Computed values

r²SCAN+rVV10 run on βII-VLi3O4 finished: ρ_calc = 2.73 g cm⁻³, energy relative to competing phases = -147 meV per atom, cohesive energy Ec = 5.22 eV/atom
r2SCAN run on VGaO4 (P-1) finished: ρ_calc = 5.24 g cm⁻³, energy relative to competing phases = 37 meV per atom, cohesive energy Ec = 5.44 eV/atom
r2SCAN run on Mn2Ni8Ga4AlSi (R-3m) finished: ρ_calc = 8.01 g cm⁻³, energy relative to competing phases = 54 meV per atom, cohesive energy Ec = 4.37 eV/atom, density of states at the Fermi energy = 0.44 per eV per atom
r2SCAN run on Sn16Pt16S15 (P1) finished: ρ_calc = 9.81 g cm⁻³, energy relative to competing phases = 46 meV per atom, cohesive energy Ec = 4.60 eV/atom
PBEsol run on KPo4Te3 (Pm-3m) finished: ρ_calc = 7.57 g cm⁻³, energy relative to competing phases = 48 meV per atom, density of states at the Fermi energy = 0.48 per eV per atom
r²SCAN+rVV10 run on K2TlBi (Fm-3m) finished: ρ_calc = 5.76 g cm⁻³, energy relative to competing phases = 80 meV per atom, cohesive energy Ec = 2.01 eV/atom
r2SCAN run on In4Se3 (Pnnm) finished: ρ_calc = 5.77 g cm⁻³, energy relative to competing phases = 18 meV per atom, cohesive energy Ec = 3.02 eV/atom
r2SCAN run on AlLiSi3C4 (Pmn21) finished: ρ_calc = 3.05 g cm⁻³, energy relative to competing phases = 141 meV per atom, cohesive energy Ec = 5.65 eV/atom
r²SCAN+U run on TaTiO4 (Pc) finished: ρ_calc = 7.18 g cm⁻³, energy relative to competing phases = -43 meV per atom
PBEsol run on Ni3Ba4H12 (Im-3m) finished: ρ_calc = 5.44 g cm⁻³, energy relative to competing phases = -6 meV per atom, density of states at the Fermi energy = 0.19 per eV per atom
r²SCAN+U run on TiAl2BeO6 (Pnma) finished: ρ_calc = 3.91 g cm⁻³, energy relative to competing phases = -7 meV per atom
r²SCAN+rVV10 run on CdAl2GeN4 (Pmn21) finished: ρ_calc = 5.27 g cm⁻³, energy relative to competing phases = 22 meV per atom, cohesive energy Ec = 4.91 eV/atom
r2SCAN run on Mg4Si6O6N6Te (P-43m) finished: ρ_calc = 3.03 g cm⁻³, energy relative to competing phases = 99 meV per atom, cohesive energy Ec = 5.58 eV/atom
r²SCAN+rVV10 run on Sn4Zr5Ca9N18 (C2/m) finished: ρ_calc = 5.42 g cm⁻³, energy relative to competing phases = 40 meV per atom, cohesive energy Ec = 5.46 eV/atom
r2SCAN run on Lu4Ba3O9 (R32) finished: ρ_calc = 8.06 g cm⁻³, energy relative to competing phases = 8 meV per atom, cohesive energy Ec = 6.54 eV/atom
r²SCAN+rVV10 run on Ba3MgTe2S3 (P63/m) finished: ρ_calc = 4.72 g cm⁻³, energy relative to competing phases = 117 meV per atom, cohesive energy Ec = 4.35 eV/atom
r²SCAN+rVV10 run on VW7 (Im-3m) finished: ρ_calc = 17.93 g cm⁻³, energy relative to competing phases = -2 meV per atom, cohesive energy Ec = 8.02 eV/atom, density of states at the Fermi energy = 0.38 per eV per atom
r²SCAN+rVV10 run on TaCsTe3 (P63/mmc) finished: ρ_calc = 6.50 g cm⁻³, cohesive energy Ec = 4.07 eV/atom, density of states at the Fermi energy = 0.36 per eV per atom
r2SCAN run on NiSrH3 (P63/mmc) finished: ρ_calc = 4.93 g cm⁻³, energy relative to competing phases = 35 meV per atom, cohesive energy Ec = 3.14 eV/atom, density of states at the Fermi energy = 0.21 per eV per atom
r²SCAN+rVV10 run on Ga4Cd9Te11 (Pmm2) finished: ρ_calc = 5.68 g cm⁻³, energy relative to competing phases = 26 meV per atom, cohesive energy Ec = 2.58 eV/atom
r2SCAN run on Ca2InO4H3 (P-3m1) finished: ρ_calc = 3.48 g cm⁻³, cohesive energy Ec = 4.43 eV/atom
r2SCAN run on ZrCuSiAs-type MnLaAsO finished: ρ_calc = 6.15 g cm⁻³, energy relative to competing phases = -174 meV per atom, cohesive energy Ec = 5.42 eV/atom
r²SCAN+rVV10 run on LiBiCl4 (I41/a) finished: ρ_calc = 4.24 g cm⁻³, energy relative to competing phases = 21 meV per atom, cohesive energy Ec = 3.06 eV/atom
r2SCAN run on AlSi3O2N4H (Amm2) finished: ρ_calc = 3.04 g cm⁻³, cohesive energy Ec = 5.71 eV/atom